Simulation summary

## Bi<sub>31</sub>OsO<sub>32</sub>Se<sub>16</sub> (P4mm, #99)
r2SCAN results
density: 9.44 g/cm³
energy above competing phases: 54 meV/atom
cohesive energy: 3.61 eV/atom
states at Fermi level: 0.00 per eV per atom